DFT results

Task: estimate the LAK on r2SCAN geometries result for an O atom (bonded to 4 In; 2.98 Å from the defect) at interstitial H (charge -1; as H on metal; nearest metals In at 1.9 Å, In at 2.0 Å, Zn at 2.9 Å, In at 3.1 Å and In at 3.1 Å) in amorphous oxide of In and Zn in the atomic ratio 2:1 (remark: such values missed their lab check; a learned potential made the glass; usually not the lowest form at this charge; the sign means little, as η is near 1).
Answer: ¹⁷O quadrupolar coupling constant C_Q -1.66 MHz

Task: estimate the r2SCAN result for an O atom (bonded to 1 In and 2 Zn; 3.82 Å from the defect) at an O vacancy holding two H (charge +2; as one H on metal and a hydroxyl; the missing O was bonded to 3 In and 1 Zn; nearest metals Zn at 1.8 Å, In at 2.2 Å, In at 2.3 Å, In at 2.8 Å and In at 3.0 Å) in amorphous oxide of In and Zn in the atomic ratio 1:1 (remark: such values missed their lab check; a learned potential made the glass).
Answer: ¹⁷O quadrupolar coupling constant C_Q 3.34 MHz and asymmetry parameter of the nuclear quadrupole interaction 0.52

Q: What does LAK on r2SCAN geometries give for an O atom (bonded to 2 Ga and 1 Zn; 2.89 Å from the defect) at interstitial H (charge +1; as a hydroxyl; nearest metals Ga at 2.3 Å, Ga at 2.8 Å, Ga at 2.9 Å, Zn at 2.9 Å and Ga at 3.1 Å) in amorphous Ga-Zn oxide (Ga:Zn = 5:1) (remark: such values missed their lab check; a learned potential made the glass)?
A: The ¹⁷O quadrupolar coupling constant C_Q is -2.87 MHz.

Task: estimate the HSE06 on r2SCAN geometries result for an O atom (bonded to 2 In and 1 Zn; 3.02 Å from the defect) at an O vacancy with one H 3.9 Å away (charge -1; as H on metal; the missing O was bonded to 2 In and 1 Zn; the metals nearest to the vacant site are Ga at 1.1 Å, Zn at 1.8 Å, Zn at 2.0 Å, In at 3.3 Å and Zn at 3.4 Å) in amorphous 3:1:1 indium-gallium-zinc oxide (remark: such values missed their lab check; a learned potential made the glass; it may ionize in a larger cell; metals trap two of the electrons, and in HSE06 such forms are almost never as stable as charge +1; the sign means little, as η is near 1).
Answer: ¹⁷O quadrupolar coupling constant C_Q 4.99 MHz